Computed values

Task: estimate the r²SCAN result for CaRh<sub>2</sub>O<sub>6</sub> (No. 162) (remark: doubtful).
Answer: cell volume per atom 13 Å³ per atom